With transition-state theory on optB88-vdW//r2SCAN+rVV10 (no better than guessing on published processes), we obtain for the initial uptake of HfCl4 after the inhibitor butylphosphonic acid (100 Pa; a layer with a one-molecule gap in each cell wherever it stays) on bare TiN(100) versus amorphous SiO2 with 4.1 OH per nm² (precursor at 10 Pa) (remark: r2SCAN+rVV10 missed its lab check on sticking probabilities; first steps on ideal surfaces, not a film's selectivity; one patch of a glass that a learned potential made; the slab has a lower form; this approach missed its lab check on selectivity; uptake on SiO2 may be too high; uptake on TiN(100) is rough) a log₁₀ of the uptake-rate ratio of TiN(100) to SiO<sub>2</sub> at 150 °C of -19.5, a log₁₀ of the uptake-rate ratio of TiN(100) to SiO<sub>2</sub> at 250 °C of -16.8 and a log₁₀ of the uptake-rate ratio of TiN(100) to SiO<sub>2</sub> at 350 °C of -14.8.